Compound	Functional	Interface energy [J/m²]
AlP(110) covered by ErSi	DFT-r2SCAN	-0.35